Calculated properties

Q: What does transition-state theory on optB88-vdW//r2SCAN+rVV10 (no better than guessing on published processes) give for the initial uptake of bis(ethylcyclopentadienyl)ruthenium after the inhibitor butanoic acid (100 Pa; a full layer wherever it stays) on uncovered Ru(0001) vs. NH2/NH-terminated amorphous Si3N4 (4.3 and 4.3 per nm² respectively) (at 10 Pa precursor) (remark: r2SCAN+rVV10 missed its lab check on sticking probabilities; first steps on ideal surfaces, not a film's selectivity; one patch of a glass that a learned potential made; the slab has a lower form; this approach missed its lab check on selectivity; uptake on Ru(0001) is rough; uptake on Si3N4 may be too low)?
A: The log10[uptake rate on Ru(0001) / uptake rate on Si3N4] at 150 °C is 18.0.